crystal, system, functional, remark, ¹⁷O quadrupolar coupling constant C_Q [MHz], EFG asymmetry parameter η
InGaZnO4 quenched into the amorphous state at 270 K ps⁻¹, "O atom (bonded to 2 In and 2 Zn; 2.57 Å from the defect) at interstitial H (charge -1; as H on metal; nearest metals Zn at 1.7 Å, In at 1.8 Å, Ga at 2.5 Å, Zn at 3.3 Å and Zn at 3.3 Å)", r2SCAN, such values missed their lab check; a learned potential made the glass; usually not the lowest form at this charge, -1.34, 0.89